Computed values

We ran MS-PBEl on 2H-YCuO₂ in P6₃/mmc and found that its calculated smallest direct gap is 2.893 eV. We ran LDA on Ti5Pt3 in Im-3m and found that its calculated band gap is 0.00 eV. When LaCoNiAs₂ in I4̄m2 (uniaxially strained by -3% along [001], zero transverse strain) is calculated with PBEsol, the magnetic moment per atom is 0.10 Bohr magnetons per atom. When PdCl₄ in I4₁md is calculated with PBEsol, the electronic DOS in a window of about ±0.2 eV centered on the Fermi energy is 0.812 states/eV per atom.